Simulation summary

When MgWPd₆ [P4/mmm, no. 123] is calculated with DFT (r2SCAN), the interband ε2 at 0.5 eV is 31, the interband ε2 at 0.75 eV is 41, the interband ε2 at 1 eV is 62, the interband ε2 at 1.25 eV is 52, the interband ε2 at 1.5 eV is 42 and the interband ε2 at 2 eV is 35.

We ran DFT (r2SCAN) on RuPdAl₂ [P4/mmm, no. 123] and found that its interband ε2 at 0.5 eV is 11, its interband ε2 at 0.75 eV is 9.0, its interband ε2 at 1 eV is 11, its interband ε2 at 1.25 eV is 14, its interband ε2 at 1.5 eV is 18 and its interband ε2 at 2 eV is 16.

When BaPdAs [P6₃/mmc, no. 194] is calculated with r²SCAN+rVV10, the interband ε2 at 3 eV is 4.9 and the interband ε2 at 5 eV is 6.0.

We ran DFT (r2SCAN) on IrPdSn4 [P4/mmm] and found that its interband ε2 at 3 eV is 13 and its interband ε2 at 5 eV is 9.6.

When BaMg₄Zn [Pmma, no. 51] is calculated with DFT (r2SCAN), the interband ε2 at 3 eV is 7.0 and the interband ε2 at 5 eV is 1.7.

When Tl₈HgS₄ [R3̄m, no. 166] is calculated with r²SCAN+rVV10, the interband ε2 at 0.5 eV is 1.6, the interband ε2 at 0.75 eV is 1.7, the interband ε2 at 1 eV is 3.0, the interband ε2 at 1.25 eV is 5.8, the interband ε2 at 1.5 eV is 8.1 and the interband ε2 at 2 eV is 13.

When Hf₂ZnN [R3̄m, no. 166] is calculated with DFT (r2SCAN), the interband ε2 at 0.5 eV is 13, the interband ε2 at 0.75 eV is 14, the interband ε2 at 1 eV is 23, the interband ε2 at 1.25 eV is 25, the interband ε2 at 1.5 eV is 28 and the interband ε2 at 2 eV is 22.

When Pt3Cu4Zn [Immm] is calculated with DFT (r2SCAN), the interband ε2 at 0.5 eV is 58, the interband ε2 at 0.75 eV is 44, the interband ε2 at 1 eV is 43, the interband ε2 at 1.25 eV is 37, the interband ε2 at 1.5 eV is 34 and the interband ε2 at 2 eV is 23.

When Nb₄ZnC₂ [Cmcm, no. 63] is calculated with DFT (r2SCAN), the interband ε2 at 3 eV is 16 and the interband ε2 at 5 eV is 11.

We ran DFT (r2SCAN) on Au₆InSn [P4/mmm, no. 123] and found that its interband ε2 at 3 eV is 7.6 and its interband ε2 at 5 eV is 5.3.

We ran DFT (r2SCAN) on Sc₆SiSe₂S₃ [C2/m, no. 12] and found that its interband ε2 at 3 eV is 7.2 and its interband ε2 at 5 eV is 6.5.

We ran DFT (r2SCAN) on filled skutterudite YFe₄P₁₂ and found that its interband ε2 at 0.5 eV is 16, its interband ε2 at 0.75 eV is 5.1, its interband ε2 at 1 eV is 3.8, its interband ε2 at 1.25 eV is 1.5, its interband ε2 at 1.5 eV is 3.0 and its interband ε2 at 2 eV is 15.

When Sr₂Rh₂Al₃ [C2/m, no. 12] is calculated with DFT (r2SCAN), the interband ε2 at 0.5 eV is 56, the interband ε2 at 0.75 eV is 52, the interband ε2 at 1 eV is 34, the interband ε2 at 1.25 eV is 24, the interband ε2 at 1.5 eV is 14 and the interband ε2 at 2 eV is 9.8.

When CoCu [R-3m] is calculated with DFT (r2SCAN), the interband ε2 at 3 eV is 11 and the interband ε2 at 5 eV is 4.5.

We ran DFT (r2SCAN) on Sc2Hf2Rh3 [R-3m] and found that its interband ε2 at 3 eV is 9.7 and its interband ε2 at 5 eV is 13.

We ran DFT (r2SCAN) on NiZn₈Ga₂ [C2/m, no. 12] and found that its interband ε2 at 0.5 eV is 112, its interband ε2 at 0.75 eV is 87, its interband ε2 at 1 eV is 69, its interband ε2 at 1.25 eV is 52, its interband ε2 at 1.5 eV is 40 and its interband ε2 at 2 eV is 32.

When Ba2Sr3InAl5 [P-6m2] is calculated with DFT (r2SCAN), the interband ε2 at 0.5 eV is 41, the interband ε2 at 0.75 eV is 25, the interband ε2 at 1 eV is 31, the interband ε2 at 1.25 eV is 25, the interband ε2 at 1.5 eV is 18 and the interband ε2 at 2 eV is 16.

When LaScRuGe2 [I-4m2] is calculated with DFT (r2SCAN), the interband ε2 at 0.5 eV is 22, the interband ε2 at 0.75 eV is 19, the interband ε2 at 1 eV is 23, the interband ε2 at 1.25 eV is 21, the interband ε2 at 1.5 eV is 17 and the interband ε2 at 2 eV is 20.

When BaCaMg₂Au₄ [R3̄m, no. 166] is calculated with DFT (r2SCAN), the interband ε2 at 3 eV is 4.5 and the interband ε2 at 5 eV is 4.4.

When Au₈In₃Ge₂ [C2/m, no. 12] is calculated with DFT (r2SCAN), the interband ε2 at 3 eV is 8.1 and the interband ε2 at 5 eV is 5.0.

When La₃Rh₉Sn₃Si₂ [P6̄2m, no. 189] is calculated with DFT (r2SCAN), the interband ε2 at 0.5 eV is 49, the interband ε2 at 0.75 eV is 36, the interband ε2 at 1 eV is 42, the interband ε2 at 1.25 eV is 35, the interband ε2 at 1.5 eV is 24 and the interband ε2 at 2 eV is 17.

When Pd5PtAl6 [Immm] is calculated with DFT (r2SCAN), the interband ε2 at 3 eV is 8.9 and the interband ε2 at 5 eV is 5.4.

When VFe₂ [I4/mmm, no. 139] is calculated with DFT (r2SCAN), the interband ε2 at 0.5 eV is 34, the interband ε2 at 0.75 eV is 39, the interband ε2 at 1 eV is 30, the interband ε2 at 1.25 eV is 28, the interband ε2 at 1.5 eV is 24 and the interband ε2 at 2 eV is 22.

When Zr₄RuCu₃ [P4/mmm, no. 123] is calculated with DFT (r2SCAN), the interband ε2 at 0.5 eV is 97, the interband ε2 at 0.75 eV is 46, the interband ε2 at 1 eV is 32, the interband ε2 at 1.25 eV is 30, the interband ε2 at 1.5 eV is 28 and the interband ε2 at 2 eV is 15.

We ran r²SCAN+rVV10 on Ba₂LaYSe₄ [P2/m, no. 10] and found that its interband ε2 at 0.5 eV is 6.7, its interband ε2 at 0.75 eV is 2.6, its interband ε2 at 1 eV is 1.3, its interband ε2 at 1.25 eV is 0.80, its interband ε2 at 1.5 eV is 0.92 and its interband ε2 at 2 eV is 1.3.

When Nb6InGa [R-3] is calculated with DFT (r2SCAN), the interband ε2 at 3 eV is 22 and the interband ε2 at 5 eV is 9.5.

We ran DFT (r2SCAN) on CaIn₅ [Immm, no. 71] and found that its interband ε2 at 3 eV is 5.8 and its interband ε2 at 5 eV is 2.8.

When CaY₃Si₈ [P4̄m2, no. 115] is calculated with DFT (r2SCAN), the interband ε2 at 0.5 eV is 67, the interband ε2 at 0.75 eV is 36, the interband ε2 at 1 eV is 29, the interband ε2 at 1.25 eV is 27, the interband ε2 at 1.5 eV is 24 and the interband ε2 at 2 eV is 21.

We ran DFT (r2SCAN) on IrPt₇ [Fm3̄m, no. 225] and found that its interband ε2 at 3 eV is 11 and its interband ε2 at 5 eV is 4.3.

We ran DFT (r2SCAN) on Mg₂Ni₅B₂As [P4/mbm, no. 127] and found that its interband ε2 at 3 eV is 10 and its interband ε2 at 5 eV is 8.6.

When Mg3Pt4B3 [I-43d] is calculated with DFT (r2SCAN), the interband ε2 at 3 eV is 15 and the interband ε2 at 5 eV is 9.0.

When Y2CuAu3Si4 [P-4m2] is calculated with DFT (r2SCAN), the interband ε2 at 3 eV is 15 and the interband ε2 at 5 eV is 9.3.